Computed values

- diamond cubic Si in Fd-3m, Bi on Si's site next to a vacancy of Si, charge 0, spin 1/2, about Cs symmetry, nucleus: Bi with 3 Si at 2.71 Å, part of the defect, 3.35 Å from the atom with the most spin: HSE (remark: the ground state is unsure; may be spin-contaminated; the isotropic part lacks core polarization) bismuth-209 hyperfine principal value, smallest by magnitude 1777 MHz, ²⁰⁹Bi hyperfine tensor eigenvalue middle in magnitude 1796 MHz, largest-magnitude principal value of the ²⁰⁹Bi hyperfine tensor 1989 MHz